DFT results

compound, symmetry, system, functional, remark, result
Ge4SSeTe2, R3m, R3m order with 30% unlike pairs, GGA-PBEsol, -, effective mass of electrons 0.18 m_0
NbSn2, "I4/mmm, no. 139", -, PET-MAD-S 1.6 (machine-learned potential), -, formation enthalpy 0.00 eV/atom
Pd4Ni, "R-3m, no. 166", no spin, r²SCAN, -, volume per atom 14.2 A^3/atom
Pb5Sn3, "P4/mmm, no. 123", -, AM05, doubtful, N(E) within ~0.2 eV of EF 0.420 states/eV per atom
Co2PdNi9, "P4/mmm, no. 123", -, SevenNet-0 (machine-learned potential), -, elastic constant C44 106.0 GPa; ν_VRH 0.354; vL (polycrystal) 5.788 km s⁻¹; vt (polycrystal) 2.752 km s⁻¹; θD from the mean sound velocity 411.4 K
Sc4CoCu3, "P4/mmm, no. 123", -, MACE-MPA-0 (machine-learned potential), -, formation enthalpy -0.30 eV/atom
PbCoS2, "P4/nmm, no. 129", no spin, GGA-PBEsol, -, N(E) within ~0.4 eV of EF 0.593 states/eV per atom; total energy with respect to the ferromagnetically initialised solution 0.56 meV per Co atom
C6H14Cl4CoP2, P21/c, -, r2SCAN+rVV10, -, total magnetic moment per atom 0.11 μB/atom
NaCdPbSb, F-43m, -, vdW-DF3-opt2, -, lowest optical-branch frequency at the BZ center (negative for an imaginary mode) 60.22 cm⁻¹
Sr2CoZnO2Se2, "P3m1, no. 156", -, PBEsol+DMFT, -, maximum PM-phase persistent d-shell moment 2.825 μB; highest instantaneous on-site magnetic moment of the d electrons 2.860 μB
tetragonal zircon BVO, -, -, DFT-LDA, -, directional harmonic mean hole mass ⟨1/mh*⟩⁻¹ 0.800 m_0
Tm3PbSi, "Pm-3m, no. 221", -, PET-OMat-S (machine-learned potential), -, volume per atom 29.3 A^3/atom
RuCo2Ni, "Cm, no. 8", +2.25% shear strain between [100] and [010], BLYP, -, N(E) within ~0.2 eV of EF 1.445 states/eV per atom; Fermi-surface average of vF 2.492 10⁵ m/s; spin polarisation in the vicinity of the Fermi level -7.51 %; highest spin moment of any atom 1.278 μB
TiCo2B4, Immm, -, WC, -, N(E) within ~0.2 eV of EF 0.447 states/eV per atom
Mg2Zr3O8, "C2/m, no. 12", -, GGA-PBEsol, doubtful, directional harmonic mean hole mass ⟨1/mh*⟩⁻¹ 1.802 m_0
C2HgN2, I-42d, +3% shear strain between [110] and [001], rev-vdW-DF2, doubtful: it relaxed to a cell whose proportions differ from the given one's by over 8%, directional harmonic mean hole mass ⟨1/mh*⟩⁻¹ 2.076 m_0; E_strain 0.183 meV atom⁻¹; shear stress 0.114 GPa
Rh5Co7, P3m1, -, DFT-LDA, -, N(E) within ~0.4 eV of EF 1.232 states/eV per atom; spin polarisation in the vicinity of the Fermi level -10.13 %; highest spin moment of any atom 1.881 μB
PdPt2AgO6, "Cmmm, no. 65", +0.8% biaxial strain in the (001) plane, PBEsol+DMFT, -, maximum PM-phase persistent d-shell moment 0.003 μB; highest instantaneous on-site magnetic moment of the d electrons 0.844 μB; ratio of the quasiparticle effective mass to the band mass 1.000
K2CaPbI6, "Fm-3m, no. 225", -, SCAN, -, calculated min. direct gap 3.470 eV
HfPd4Sn3, "R-3m, no. 166", -, r2SCAN-L, -, optical reflectance for 589 nm light 55.39 %; n at 589 nm 3.611; extinction coefficient κ (λ = 589 nm) 3.334; n at 193 nm 1.201; extinction coefficient κ (λ = 193 nm) 2.233
8H-ZnS, P63mc, +1.2% biaxial strain in the (11-20) plane, MACE-MPA-0 (machine-learned potential), -, E_strain 2.244 meV atom⁻¹; half-trace of the in-plane stress tensor (compression negative) 1.484 GPa
C5H13N3O3, "P-1, no. 2", +1% biaxial strain in the (001) plane, DFT-LDA, -, calculated min. direct gap 3.579 eV
C2F6Se, P21/m, -, HSE06+D3, -, calculated min. direct gap 4.385 eV
RuF2Br2, "Cmmm, no. 65", -, r2SCAN+rVV10, not the ground state, compression modulus 24 GPa
Hf4C3N, Cmmm, -, GGA-PBEsol, -, N(E) within ~0.2 eV of EF 0.167 states/eV per atom; shear modulus (VRH average) 207.0 GPa; Young's modulus E in the Hill approximation 492.8 GPa; ν_VRH 0.190; vL (polycrystal) 6.399 km s⁻¹; vt (polycrystal) 3.958 km s⁻¹
ordered Zn2S0.5Se0.5Po, "I-42m, no. 121", +3% uniaxial strain along [110], HSE, -, calculated min. direct gap 0.873 eV
Y3Au2Cd3, "P-62m, no. 189", -, SCAN, doubtful: it includes the strain energy of another functional's geometry, formation enthalpy -0.78 eV/atom
Bi4Ta2O11, "P-1, no. 2", -, M05, -, calculated min. direct gap 4.943 eV
InTaNi2, "P4/mmm, no. 123", -, GGA-PBEsol, -, lowest optical-branch frequency at the BZ center (negative for an imaginary mode) 91.91 cm⁻¹
Y2Ni2Zn, "Immm, no. 71", +2.25% shear strain between [100] and [010], DFT-LDA, -, N(E) within ~0.2 eV of EF 0.662 states/eV per atom; E_strain 1.476 meV atom⁻¹; shear stress 1.240 GPa
ordered Ga0.6Al0.4P0.8Sb0.2, "Cm, no. 8", -, LAK, -, directional harmonic mean hole mass ⟨1/mh*⟩⁻¹ 0.307 m_0
tetragonal lead monoxide, -, +6.75% shear strain between [100] and [001], vdW-DF-cx, doubtful, directional harmonic mean hole mass ⟨1/mh*⟩⁻¹ 3.556 m_0